TiN on Cd2SeTe(110) by r²SCAN with HSE06 band edges (remark: this method failed a lab check: a barrier's change between two contacts on one III–V crystal; this method failed a lab check: a barrier's change between two nitrides or other such compounds on Si or Ge) → barrier height Φ_Bn -0.0927 eV, barrier height Φ_Bp 1.19 eV
Fm-3m HoAs(100) on R-3c AlF3(11-20) by r²SCAN+rVV10 with HSE06 band edges (remark: this method failed a lab check: a barrier's change between two metals on one substrate; 4f levels left out) → barrier height Φ_Bn 3.01 eV, barrier height Φ_Bp 7.74 eV
Ti3Al(10-10) contact to hexagonal BN(0001), lattice match 2 by r²SCAN+rVV10 with HSE06 band edges (remark: this method failed a lab check: a barrier's change between two metals on one substrate) → barrier height Φ_Bn 1.81 eV, barrier height Φ_Bp 3.71 eV
P63/mmc NbSe2(0001) on I4/mmm SnF4(001) by r²SCAN+rVV10 with HSE06 band edges (remark: this method failed a lab check: a barrier's change between two metals on one substrate) → barrier height Φ_Bn 0.0634 eV, barrier height Φ_Bp 5.48 eV
Mo(110) on ZrO2(210) (polar orthorhombic hafnia structure) by r²SCAN+rVV10 with HSE06 band edges → barrier height Φ_Bn 1.80 eV
P63/mmc Cr2AlC(0001) on Pmc21 AlGaN2(100) [wurtzite (11-20)] by r²SCAN+rVV10 with HSE06 band edges (remark: this method failed a lab check: a barrier's change between two metals on one substrate) → barrier height Φ_Bn 2.12 eV, barrier height Φ_Bp 2.27 eV
Ti2AlC(0001) contact to AlN(0001)A by r²SCAN+rVV10 with HSE06 band edges (remark: this method failed a lab check: a barrier's change between two metals on one substrate) → barrier height Φ_Bn 2.92 eV, barrier height Φ_Bp 2.72 eV
Cu(110) contact to CdBr2(0001) [4H polytype], lattice match 2 by r²SCAN+rVV10 with HSE06 band edges (remark: this method failed a lab check: a barrier's change between two metals on one substrate) → barrier height Φ_Bn 0.0474 eV, barrier height Φ_Bp 3.84 eV
HfSi on AlP(001) by r²SCAN with HSE06 band edges (remark: this method failed a lab check: a barrier's change between two contacts on one III–V crystal; this method failed a lab check: a barrier's change between two nitrides or other such compounds on Si or Ge) → barrier height Φ_Bn 0.263 eV, barrier height Φ_Bp 1.99 eV
Im-3m Cs(110) on 4H SiC(11-20) by r²SCAN+rVV10 with HSE06 band edges (remark: this method failed a lab check: a barrier's change between two metals on one substrate) → barrier height Φ_Bn 0.959 eV, barrier height Φ_Bp 2.18 eV
a-Si0.9P0.1O2.05/GaN stack by r²SCAN with hybrid band edges (remark: a learned potential made the glass; this method failed a lab check: barrier for electrons) → electron barrier from GaN into Si0.9P0.1O2.05 4.01 eV
single-layer PtSe2 contacted by NiTe2 by r²SCAN+rVV10 with HSE06 band edges (remark: this method failed a lab check: a barrier's change between two contacts, against spectra) → barrier height Φ_Bn 0.696 eV, barrier height Φ_Bp 1.05 eV
Y3Ge5 on Si(111) by r²SCAN with HSE06 band edges → barrier height Φ_Bn 0.162 eV, barrier height Φ_Bp 0.957 eV
Fd-3m LuRh2(100) on Fm-3m SrO(100) by r²SCAN+rVV10 with HSE06 band edges (remark: this method failed a lab check: a barrier's change between two metals on one substrate) → barrier height Φ_Bn 1.29 eV, barrier height Φ_Bp 3.48 eV
LuMg(110) contact to SrBi2O4(100) by r²SCAN+rVV10 with HSE06 band edges (remark: this method failed a lab check: a barrier's change between two metals on one substrate) → barrier height Φ_Bn 0.560 eV, barrier height Φ_Bp 2.97 eV
VN(100) contact to BaCu2Se2(100) by r²SCAN+rVV10 with HSE06 band edges (remark: this method failed a lab check: a barrier's change between two metals on one substrate) → barrier height Φ_Bn 0.752 eV, barrier height Φ_Bp 0.938 eV
Ru(0001) on GeO2(110) (rutile structure) by r²SCAN+rVV10 with HSE06 band edges → barrier height Φ_Bn 1.17 eV
Fe(110) on YVO4(100) (zircon structure) by r²SCAN+rVV10 with HSE06 band edges → barrier height Φ_Bn 0.418 eV
NbAs(001) contact to Ge(111) by r²SCAN+rVV10 with HSE06 band edges (remark: this method failed a lab check: a barrier's change between two metals on one substrate) → barrier height Φ_Bn 0.302 eV, barrier height Φ_Bp 0.369 eV
Ti(10-10) contact to LiI(100) by r²SCAN+rVV10 with HSE06 band edges (remark: this method failed a lab check: a barrier's change between two metals on one substrate) → barrier height Φ_Bn 1.44 eV, barrier height Φ_Bp 3.52 eV
Fm-3m Ag(100) on I4/mmm SnF4(001) by r²SCAN+rVV10 with HSE06 band edges (remark: this method failed a lab check: a barrier's change between two metals on one substrate) → barrier height Φ_Bn -0.0269 eV, barrier height Φ_Bp 5.57 eV
Ti(10-11) contact to cubic CuI(110) by r²SCAN+rVV10 with HSE06 band edges (remark: this method failed a lab check: a barrier's change between two metals on one substrate) → barrier height Φ_Bn 1.23 eV, barrier height Φ_Bp 1.32 eV
Ti2AlN(0001) contact to Ge(111) by r²SCAN+rVV10 with HSE06 band edges (remark: this method failed a lab check: a barrier's change between two metals on one substrate) → barrier height Φ_Bn 0.732 eV, barrier height Φ_Bp -0.0611 eV
Lu5Si3 on Si(111) by r²SCAN with HSE06 band edges → barrier height Φ_Bn 0.177 eV, barrier height Φ_Bp 0.942 eV
Ta2Ni(110) contact to ZnF2(101) by r²SCAN+rVV10 with HSE06 band edges (remark: this method failed a lab check: a barrier's change between two metals on one substrate) → barrier height Φ_Bn 1.27 eV, barrier height Φ_Bp 4.88 eV
Ti5Al2C3(0001) contact to SrO(100) by r²SCAN+rVV10 with HSE06 band edges (remark: this method failed a lab check: a barrier's change between two metals on one substrate) → barrier height Φ_Bn 1.19 eV, barrier height Φ_Bp 3.58 eV
C2/m NbSb2(001) on Pmc21 AlGaN2(100) [wurtzite (11-20)] by r²SCAN+rVV10 with HSE06 band edges (remark: this method failed a lab check: a barrier's change between two metals on one substrate) → barrier height Φ_Bn 1.85 eV, barrier height Φ_Bp 2.54 eV
In(101) contact to RbO(011) by r²SCAN+rVV10 with HSE06 band edges (remark: this method failed a lab check: a barrier's change between two metals on one substrate) → barrier height Φ_Bn 2.65 eV, barrier height Φ_Bp 0.851 eV
amorphous Sc0.8Al0.2O1.5 on 4H-SiC by r²SCAN with hybrid band edges (remark: a learned potential made the glass; this method failed a lab check: barrier for electrons) → electron barrier from 4H-SiC into Sc0.8Al0.2O1.5 0.777 eV
Nb(110) contact to CdF2(110), lattice match 2 by r²SCAN+rVV10 with HSE06 band edges (remark: this method failed a lab check: a barrier's change between two metals on one substrate) → barrier height Φ_Bn -0.00131 eV, barrier height Φ_Bp 5.23 eV
Pt3Te4(0001) contact to NaH(100) by r²SCAN+rVV10 with HSE06 band edges (remark: this method failed a lab check: a barrier's change between two metals on one substrate) → barrier height Φ_Bn 4.03 eV, barrier height Φ_Bp 0.862 eV
Nb5Se4(110) contact to NaCl(100) by r²SCAN+rVV10 with HSE06 band edges (remark: this method failed a lab check: a barrier's change between two metals on one substrate) → barrier height Φ_Bn 2.29 eV, barrier height Φ_Bp 4.39 eV